## In3AlSbP2As (Ima2)
r²SCAN results
average distance from Sb to its 4 nearest neighbors: 2.718 Å

## Sr2Cu2SbAs (Imma)
r²SCAN results
average distance from Sb to its 4 nearest neighbors: 2.812 Å